First-principles data

Formula & Space group & System & Method & Remark & Result \\
\hline
ordered Mg0.5Zn0.5O & Pmc2_1 & rhodium atom occupying a zinc lattice site, alloy with an ordered atomic arrangement & DD-RSH-CAM & - & shortest Rh–O bond length, q = +3 1.79 Å; Δr(Rh) from the lattice site, q = +3 0.31 Å; shortest Rh–O bond length, q = +2 1.88 Å; Δr(Rh) from the lattice site, q = +2 0.31 Å; shortest Rh–O bond length, q = +1 2.03 Å; Δr(Rh) from the lattice site, q = +1 0.28 Å \\
α-quartz GeO2 & - & rhodium atom occupying a germanium lattice site & HSE06 hybrid DFT & - & shortest Rh–O bond length, q = +4 1.83 Å; Δr(Rh) from the lattice site, q = +4 1.91 Å; shortest Rh–O bond length, q = +2 1.65 Å; Δr(Rh) from the lattice site, q = +2 0.25 Å; shortest Rh–O bond length, q = +1 1.77 Å; Δr(Rh) from the lattice site, q = +1 0.32 Å \\
HfO2 & P4_2/nmc & rhodium atom occupying a hafnium lattice site & HSE06 hybrid DFT & this charge state isn't settled & shortest Rh–O bond length, q = 0 1.93 Å; Δr(Rh) from the lattice site, q = 0 0.33 Å; shortest Rh–O bond length, q = -1 1.99 Å; Δr(Rh) from the lattice site, q = -1 0.34 Å; shortest Rh–O bond length, q = -2 2.20 Å; Δr(Rh) from the lattice site, q = -2 0.02 Å \\
ordered Hf0.5Zr0.5O2 & P-1 & rhodium atom occupying a zirconium lattice site, alloy with an ordered atomic arrangement & r2SCAN meta-GGA & - & shortest Rh–O bond length, q = +2 1.88 Å; Δr(Rh) from the lattice site, q = +2 0.22 Å; shortest Rh–O bond length, q = -3 2.00 Å; Δr(Rh) from the lattice site, q = -3 0.90 Å; shortest Rh–O bond length, q = -5 1.97 Å; Δr(Rh) from the lattice site, q = -5 1.33 Å \\